Simulation summary

(001) face of silicon (2×1 structure, rest of the surface covered with H), band of the umbrella of SiH3 bonded to Ge (one mode per cell) at the reacting site after the step SiH4(g) → SiH3* + H* (at the two atoms of one dimer (bare Ge and bare Ge)), lateral cell size 2.4 nm² | DFT-PBEsol (remark: not checked against measurements; the product may have lower forms) | integrated IR absorption intensity per cell, polarised along the surface normal: 120 km/mol
β-Si3N4(0001) surface terminated with 6.0 NH2 and 6.0 NH per nm², band of the Si-N stretch of NH2 bonded to Si (mixed with the motion of the slab's own bonds; 2 modes per cell) at the reacting site before the step N-MoF5* + NH3 → N-MoF4(NH2)* + HF (earlier: MoF6 binds at N-H and loses F as HF; one surface proton had also moved), lateral cell size 1.5 nm² | rev-vdW-DF2 (remark: not checked against measurements) | integrated IR absorption intensity per cell, polarised along the surface normal: 21 km/mol
α-cristobalite SiO2(101) surface with 4.9 single silanol groups per nm², band of the skeletal bend at N bonded to two C and Si (mixed with the skeletal bend at Si bonded to two C, N and O; one mode per cell) at the reacting site after the step O-H* + SiMe2(NMe2)2 → O-SiMe2(NMe2)* + HNMe2, lateral cell size 1.6 nm² | DFT-PBEsol (remark: not checked against measurements; the product may have lower forms; less sure, as it couples to atoms that were held) | integrated IR absorption intensity per cell, polarised along the surface normal: 63 km/mol
hydroxylated monoclinic HfO2(-111) slab carrying 2.3 bridging and 2.3 terminal OH groups per square nanometer, band of the skeletal bend at C bonded to C and three F (mixed with the skeletal bend at C bonded to C and two O; the 3rd highest in wavenumber of 4 such; 3 modes per cell) at the reacting site after the step OH* + CF3COOH → O2CCF3* + H2O, lateral cell size 1.3 nm² | r2SCAN+rVV10 (remark: not checked against measurements; the product may have lower forms) | integrated IR absorption intensity per cell, polarised along the surface normal: 11 km/mol